Q: What does r2SCAN give for Sn3Mn6YSiGe2 (space group No. 187) (remark: doubtful: it includes the strain energy of another functional's geometry)?
A: The energy of mixing from YMn6Sn4Ge2 and YMn6Si4Ge2 in the P6/mmm structure is 42.26 meV/atom.